{"compound": "2H-molybdenum disulfide", "space_group": "P6₃/mmc", "system": "N_{S}–W_{Mo} complex, 2H polytype, lattice fixed to experiment, defect charge -1, point group Cs", "method": "r2SCAN", "bond length r(N–W) in the defect centre [Å]": 1.998, "net μ_spin [μ_B]": 0}